Simulation summary

InGaZnO4 in the amorphous phase, Ga atom (bonded to 5 O; 3.82 Å from the defect) at an O vacancy (charge +2; the missing O was bonded to 2 In, 1 Ga and 1 Zn; nearest metals Ga at 2.2 Å, Zn at 2.4 Å, In at 2.4 Å, In at 3.0 Å and Zn at 3.4 Å); r²SCAN (remark: not checked against measurements; a learned potential made the glass; without the cell's charged background, about 0.2 eV higher per unit of positive charge; with the core hole its sign may differ); Ga 1s binding energy shift without final-state effects, relative to the Ga average in the defect-free film: 0.14 eV; Ga 1s binding energy shift without final-state effects, relative to the same atom in the absence of the defect: 0.07 eV